Calculated properties

Calculations on a C atom (bonded to 2 Si and 3 Ti of the surface) of reacted CF (split into C (on Si and Ti) and F (on Ti)) on bare, unpassivated (001) surface of the C54 polymorph of TiSi2 (surface coverage 0.64 nm⁻²) with r2SCAN ΔSCF on r2SCAN+rVV10 geometries (remark: its lab check passed, but had no case like this; the thin slab distorts; the surface is metastable, as it has a lower form; other products may be lower) yield a C 1s binding energy (referenced to the Fermi level, calibrated to one measured line) of 282.64 eV.
With PBEsol ΔSCF on r2SCAN+rVV10 geometries, we obtain for a C atom (bonded to 2 O, and to Ge of the surface) of intact adsorbed CO2 on clean Si0.5Ge0.5(100)-p(2×2) with buckled dimers (surface coverage 0.82 nm⁻²) (remark: one random arrangement of the alloy; less sure, as electrons probably drifted into a level that the hole pulls down) a BE(C 1s) relative to E_vac of the surface prior to adsorption (single-line experimental calibration) of 291.95 eV.
Calculations on a C atom (bonded to 3 H and N) of intact adsorbed HNEtMe on clean (0001) surface of ruthenium (surface coverage 0.99 nm⁻²) with r2SCAN ΔSCF on r2SCAN+rVV10 geometries (remark: its lab check passed, but had no case like this) yield a C 1s binding energy (referenced to the Fermi level, calibrated to one measured line) of 285.61 eV.
Calculations on a C atom (bonded to 3 H and Si; one of 2 alike) of intact adsorbed SiMe2(NMe2)2 on bare, unpassivated (110) GaAs (surface coverage 0.74 nm⁻²) with PBEsol ΔSCF on r2SCAN+rVV10 geometries (remark: its lab check passed, but had no case like this) yield a BE(C 1s) relative to E_vac of the surface prior to adsorption (single-line experimental calibration) of 289.57 eV.
Calculations on a C atom (in C12H29N3Ta; bonded to 2 H, N and C; 4.0 Å above the adsorbate-free surface's top heavy atom) of the adsorbed product of the step O-H* + Ta(NtBu)(NEt2)3 → O-Ta(NtBu)(NEt2)2* + HNEt2 on hydroxylated hexagonal La2O3(0001), with 10.0 OH per nm² (coverage 0.83 per nm²) with PBEsol ΔSCF on r2SCAN+rVV10 geometries (remark: its lab check passed, but had no case like this; one of several forms of this termination; the surface is metastable, as it has a lower form; the product may have lower forms; a little less sure, as it converged slowly) yield a BE(C 1s) relative to E_vac of the surface prior to adsorption (single-line experimental calibration) of 289.10 eV.
Calculations on a C atom (bonded to H, O and 2 C) of intact adsorbed AlMe2(OiPr) on clean (110) surface of tungsten (surface coverage 0.88 nm⁻²) with RPBE ΔSCF on r2SCAN+rVV10 geometries (remark: its lab check passed, but had no case like this; at best metastable, as a reacted form is lower) yield a C 1s binding energy (referenced to the Fermi level, calibrated to one measured line) of 286.20 eV.
With PBEsol ΔSCF on r2SCAN+rVV10 geometries, we obtain for a C atom (bonded to H and 2 C; C-C 1.38 to 1.48 Å) of intact adsorbed Pt(MeCp)Me3 on clean (100) surface of germanium with p(2×2) ordering of buckled dimers (surface coverage 0.78 nm⁻²) (remark: its lab check passed, but had no case like this; partly dissociated, with a bond stretched by over 18%; at best metastable, as a reacted form is lower; less sure, as electrons probably drifted into a level that the hole pulls down) a BE(C 1s) relative to E_vac of the surface prior to adsorption (single-line experimental calibration) of 289.19 eV.
With PBEsol ΔSCF on r2SCAN+rVV10 geometries, we obtain for a C atom (in CHCoO2; bonded to H, 2 O and Co) of the adsorbed product of the step O-Co(C5H5)* + HCOOH → O-Co(O2CH)* + CpH (earlier: CoCp2 binds at O-H and loses Cp as CpH) on α-cristobalite SiO2 (101) with silanol number α_OH = 4.9 nm⁻² (single silanols) (surface coverage 0.61 nm⁻²) (remark: its lab check passed, but had no case like this; the product may have lower forms; less sure, as electrons probably drifted into a level that the hole pulls down) a BE(C 1s) relative to E_vac of the surface prior to adsorption (single-line experimental calibration) of 294.12 eV.